Calculated properties

| formula | space group | system | theory | remark | energy of formation [eV] |
|---|---|---|---|---|---|
| Ti$_{2}$CoNi$_{2}$Si$_{4}$ | P$\bar{3}$m1, no. 164 | neutral Co-on-Ti antisite defect (Co$_{\mathrm{Ti}}$), 36-atom simulation cell, with respect to the elemental phases | DFT (r2SCAN) | - | 1.4 |
| In$_{2}$GaAlSb$_{4}$ | Pm, no. 6 | neutral Sb monovacancy (V$_{\mathrm{Sb}}$) (site 5 of 8), 32-atom simulation cell, with respect to the elemental phases | DFT (r2SCAN) | - | 2.3 |
| ZrSc$_{3}$N$_{4}$ | Pm$\bar{3}$m, no. 221 | neutral N monovacancy (V$_{\mathrm{N}}$) (next to 4 Sc and 2 Zr), 32-atom simulation cell, with respect to the elemental phases | DFT-PBEsol | - | 4.1 |
| NaBa2Ta3O9 | P-3m1 | neutral Ba interstitial, 30-atom cell, from the pure elements | DFT (r2SCAN) | - | 10.6 |
| Y$_{6}$RuRh$_{5}$ | Cmmm, no. 65 | neutral Y-on-Rh antisite defect (Y$_{\mathrm{Rh}}$) (site 1 of 3), 36-atom simulation cell, with respect to the elemental phases | SG4 | doubtful: it includes the strain energy of another functional's geometry | 2.4 |
| Ca$_{2}$Ag$_{5}$Zn$_{5}$ | Pmmm, no. 47 | neutral Ca monovacancy (V$_{\mathrm{Ca}}$) (next to 6 Ag and 12 Zn), 24-atom simulation cell, with respect to the elemental phases | hybrid DFT (HSE06) | doubtful: it includes the strain energy of another functional's geometry | 2.3 |
| Hf3ZrTi2N6 | P4/mmm | neutral Zr-on-Ti antisite, 48-atom cell, from the pure elements | r²SCAN+SOC | doubtful: it includes the strain energy of another functional's geometry | 0.0 |
| LaGa6Al | P4/mmm | neutral H interstitial, 32-atom cell, from the pure elements | MACE-MPA-0 (machine-learned potential) | doubtful | 0.5 |